Simulation summary

the (110) monoclinic YMn2GaZr2N6 surface (Cm) was studied in r²SCAN (remark: may be polar), where its surface energy equals 1.65 J m⁻².